[r2SCAN+rVV10] Sc-substituted Pbca HfO2 (antipolar orthorhombic), Sc/(all cations) = 12.5%, compensating O vacancy site fraction = 3.12%, clamped to the polar phase's (001) plane at -2% biaxial strain, in its own lowest orientation, one quasi-random Hf28Sc4O62 cell: effective coordination number of Sc = 6.3, average bond length of Sc = 2.137 Å, effective coordination number of Hf = 6.6, average bond length of Hf = 2.119 Å, effective coordination number of O = 3.4, average bond length of O = 2.121 Å